Simulation summary

crystal & symmetry & method & c-axis hole effective mass [m_0] & hole effective mass along a [m_0] & hole eff. mass (b direction) [m_0] \\
\hline
ordered Na$_{0.75}$Li$_{0.25}$H & Cmmm & r2SCAN & 0.85 & 0.96 & 3.2 \\